According to PBEsol, Fr3IrF6 [Fm-3m] (remark: without LO-TO splitting) has a top optical phonon of 544 cm-1.

At the PET-OMat-S (machine-learned potential) level, Y₂ScRh₃ [Cmmm, orthorhombic] (remark: without LO-TO splitting) shows a top optical phonon of 228 cm-1.

At the PBEsol level, ScAgZn₂ [F-43m, cubic] (remark: without LO-TO splitting) shows a top optical phonon of 241 cm-1.

At the PBEsol level, Nb₃WMo₈ [Immm, orthorhombic] (remark: without LO-TO splitting) shows a top optical phonon of 267 cm-1.

According to PET-OMat-S (machine-learned potential), InAl₃As₃Sb [P3m1, trigonal] (remark: without LO-TO splitting) has a top optical phonon of 353 cm-1.

According to MACE-MPA-0 (machine-learned potential), BaSr₂CaSb₂O [I4mm, tetragonal] (remark: without LO-TO splitting) has a top optical phonon of 255 cm-1.

At the MACE-MPA-0 (machine-learned potential) level, Ni₄CuSn [C2/m, monoclinic] (remark: without LO-TO splitting) shows a top optical phonon of 239 cm-1.

According to PBEsol, TaMoN₂ [P-3m1, trigonal] (remark: without LO-TO splitting) has a top optical phonon of 606 cm-1.